Task: estimate the DD-PBE0 on HSE06 geometries result for aluminum substituting for gallium neighboring iron substituting for gallium in monoclinic gallium sesquioxide (charge +1, spin 2, on the Ga site with 6 O at a mean 2.00 Å and the Ga site with 6 O at a mean 2.00 Å, about C1 symmetry, nucleus: Fe with 6 O at 1.86 to 2.18 Å, part of the defect and with the most spin) (remark: transition-metal guests' couplings missed their lab check; the ground state is unsure; the orbital term is left out, and may be large).
Answer: A_iso(⁵⁷Fe) -16.8 MHz and ⁵⁷Fe dipolar hyperfine parameter A_dip (A∥ = A_iso + 2A_dip) 3.39 MHz